First-principles data

formula & symmetry & functional & calculated density [g cm⁻³] & E_compound − E_competing phases [meV atom⁻¹] & atomisation energy per atom [eV per atom] & experimental value \\
\hline
Tl4SrV2O8 & R-3m, No. 166 & r2SCAN+rVV10 & 7.20 & 6 & 5.05 & - \\
Rb2O2 & Immm, No. 71 & r2SCAN+rVV10 & 3.92 & -96 & 3.02 & density 3.65 g/cm³ (orthorhombic) \\